Task: estimate the hybrid DFT (HSE06) result for an interstitial F atom (F_i) in 2H-MoTe2.
Answer: distance from the F atom to its nearest neighbour, Te (charge +1) 1.94 Å